Computed values

Task: estimate the r²SCAN result for magnesium cadmium zinc selenide (Mg₂Cd₂ZnSe₅) (Imm2).
Answer: wavenumber of the lowest-lying optical phonon at the Brillouin zone centre (negative if imaginary) 39.40 cm⁻¹, one-third of the trace of the high-frequency dielectric tensor 5.423 and directionally averaged long-wavelength refractive index 2.329

Q: What does r²SCAN give for francium silver copper selenide (FrAgCu₂Se₂) (C2/m) ((010) plane strained biaxially by +1%)?
A: The wavenumber of the lowest-lying optical phonon at the Brillouin zone centre (negative if imaginary) is 40.51 cm⁻¹, the one-third of the trace of the high-frequency dielectric tensor is 4.707 and the directionally averaged long-wavelength refractive index is 2.170.

Q: What does MACE-MPA-0 (machine-learned potential) give for lanthanum zirconium arsenide (LaZrAs₂) (R-3m)?
A: The wavenumber of the lowest-lying optical phonon at the Brillouin zone centre (negative if imaginary) is 116.5 cm⁻¹.

Task: estimate the r²SCAN+rVV10 result for WTe₃Se₈ (R-3m) (at 1 GPa).
Answer: wavenumber of the lowest-lying optical phonon at the Brillouin zone centre (negative if imaginary) 50.13 cm⁻¹

Q: What does r²SCAN give for InAl₄As₄P (R3m)?
A: The wavenumber of the lowest-lying optical phonon at the Brillouin zone centre (negative if imaginary) is 43.21 cm⁻¹, the lattice thermal conductivity at room temperature, averaged over x, y and z is 24.41 W/mK, the lattice thermal conductivity perpendicular to the c axis at room temperature is 31.30 W/mK and the mean κ_lat of the monoisotopic crystal at room temperature is 24.43 W/mK.

Q: What does PET-OMAD-S (machine-learned potential) give for B1 hafnium(IV) carbide ((111) plane strained biaxially by +3%)?
A: The wavenumber of the lowest-lying optical phonon at the Brillouin zone centre (negative if imaginary) is 360.2 cm⁻¹.

Q: What does rigid-ion Morse (force field) give for BaZnO₂ (barium zinc oxide) (P3₁21) (uniaxially strained by -3% along [1-100], zero transverse strain)?
A: The wavenumber of the lowest-lying optical phonon at the Brillouin zone centre (negative if imaginary) is 90.06 cm⁻¹.

Task: estimate the EAM (force field) result for D022 tantalum trialuminide (I4/mmm) ((100) plane strained biaxially by -1%).
Answer: wavenumber of the lowest-lying optical phonon at the Brillouin zone centre (negative if imaginary) 114.2 cm⁻¹

Q: What does rVV10 give for Ti2WMoS2Se6 (Pmm2) (+2% biaxial strain in the (010) plane)?
A: The wavenumber of the lowest-lying optical phonon at the Brillouin zone centre (negative if imaginary) is 18.80 cm⁻¹.

Q: What does r²SCAN+D3(BJ) give for 2H-niobium(IV) sulfide ((0001) plane strained biaxially by -2.4%)?
A: The wavenumber of the lowest-lying optical phonon at the Brillouin zone centre (negative if imaginary) is 34.42 cm⁻¹.

Q: What does PBEsol give for In₂Al₂P₃As (R3m) (under biaxial strain of +3% in the (0001) plane, other dimensions fixed)?
A: The wavenumber of the lowest-lying optical phonon at the Brillouin zone centre (negative if imaginary) is 42.66 cm⁻¹.

Q: What does GFN1-xTB (tight binding) give for In5As4Sb (Imm2)?
A: The wavenumber of the lowest-lying optical phonon at the Brillouin zone centre (negative if imaginary) is -30.45 cm⁻¹.

Task: estimate the PBEsol result for KCN (Pmmn) (+2.25% shear strain between [001] and [100]).
Answer: wavenumber of the lowest-lying optical phonon at the Brillouin zone centre (negative if imaginary) 54.86 cm⁻¹, one-third of the trace of the high-frequency dielectric tensor 2.114 and directionally averaged long-wavelength refractive index 1.454
Measurements on unstrained KCN (Fm-3m) find a refractive index of 1.41 (single crystal, at 589 nm, 298 K).

Task: estimate the r²SCAN result for intermetallic SrCaLi (P4/nmm).
Answer: wavenumber of the lowest-lying optical phonon at the Brillouin zone centre (negative if imaginary) 63.83 cm⁻¹

Task: estimate the PET-OMAD-S+D3(BJ) (machine-learned potential) result for magnesium zirconium sulfide (Mg₆ZrS₈) (Fm-3m).
Answer: wavenumber of the lowest-lying optical phonon at the Brillouin zone centre (negative if imaginary) 96.49 cm⁻¹, lattice thermal conductivity at room temperature, averaged over x, y and z 5.577 W/mK and mean κ_lat of the monoisotopic crystal at room temperature 5.673 W/mK

Task: estimate the PBEsol result for Hf₃N₄ (trihafnium tetranitride) (Pnma).
Answer: wavenumber of the lowest-lying optical phonon at the Brillouin zone centre (negative if imaginary) 50.00 cm⁻¹

Task: estimate the r²SCAN result for GaAl3As3Sb (Cm) (-1.5% biaxial strain in the (100) plane).
Answer: wavenumber of the lowest-lying optical phonon at the Brillouin zone centre (negative if imaginary) 59.72 cm⁻¹

Q: What does HSE06 give for InGaAl₂Sb₂As₂ (Cm)?
A: The wavenumber of the lowest-lying optical phonon at the Brillouin zone centre (negative if imaginary) is 44.08 cm⁻¹.

Q: What does PBEsol give for L12 Pt3Ag (Pm-3m)?
A: The wavenumber of the lowest-lying optical phonon at the Brillouin zone centre (negative if imaginary) is 124.3 cm⁻¹.

Task: estimate the PBEsol result for intermetallic MgTiTa (P4/nmm).
Answer: wavenumber of the lowest-lying optical phonon at the Brillouin zone centre (negative if imaginary) 103.5 cm⁻¹, basal-plane resistivity due to electron-phonon scattering at room temperature 48.79 μΩ cm, c-axis ρ_e-ph at room temperature 72.14 μΩ cm, λ 0.683 and electron mean free path (EMFP) at room temperature 2.625 nm

Q: What does r²SCAN give for B1 cadmium monoxide (under biaxial strain of -2.25% in the (110) plane, other dimensions fixed)?
A: The wavenumber of the lowest-lying optical phonon at the Brillouin zone centre (negative if imaginary) is 285.7 cm⁻¹.

Q: What does PET-OMat-S (machine-learned potential) give for In4AlGaN6 (Pm) (+2% uniaxial strain along [100])?
A: The wavenumber of the lowest-lying optical phonon at the Brillouin zone centre (negative if imaginary) is 80.09 cm⁻¹.

Task: estimate the PBEsol result for LiZrNO (P-6m2).
Answer: wavenumber of the lowest-lying optical phonon at the Brillouin zone centre (negative if imaginary) 229.0 cm⁻¹, one-third of the trace of the high-frequency dielectric tensor 5.706 and directionally averaged long-wavelength refractive index 2.389

Task: estimate the rev-vdW-DF2 result for infinite-layer CaCuO₂ (under uniaxial strain of +2% in the [100] direction).
Answer: wavenumber of the lowest-lying optical phonon at the Brillouin zone centre (negative if imaginary) 92.94 cm⁻¹